Calculated properties

- K2TaNbO6 (Pm, No. 6), biaxially strained by -2.25% in the (001) plane: GGA-PBEsol (remark: doubtful) d_min(K–first shell) 2.729 Å
- K4CuAlF8 (C2/m, No. 12): GGA-PBEsol d_min(K–first shell) 2.490 Å, longest K bond length in the first coordination shell 3.347 Å
- K2Li3GaO4 (P21/c, No. 14): GGA-PBE d_min(K–first shell) 2.732 Å, longest K bond length in the first coordination shell 3.089 Å
- KCoO2 (I-4): GGA-PBE (remark: doubtful: the cell may not be fully relaxed) d_min(K–first shell) 2.770 Å, longest K bond length in the first coordination shell 2.778 Å